DFT results

Q: What does DSH give for Mg2InGa3O8 in R-3m?
A: The calculated Eg is 5.97 eV.

Q: What does revM11 give for ZrGeO4 in Cmmm?
A: The calculated Eg is 8.88 eV.

Task: estimate the SCAN+rVV10 result for AgYTe₂ in P3m1.
Answer: calculated Eg 1.24 eV

Q: What does HSE06 hybrid DFT give for WTi₃N₂ in Imma?
A: The calculated Eg is 0.00 eV.